Calculated properties

Crystal, Functional, Cu-I distance in the transition state (breaking bond) [Å], Al-I distance in the transition state (forming bond) [Å], Magnitude of the transition state's imaginary frequency (rigid slab) [cm-1], Net Bader charge on the adsorbate in the transition state [e], Zero-point correction to the forward barrier [eV]
"surface step Al(CH₃)₂* + CuI* → Al(CH₃)₂I* + Cu* on the Al/Cu-terminated (001) surface of η2-CuAl, indexed with b < c < a", rev-vdW-DF2, 3.23, 3.86, 27, -0.93, -0.01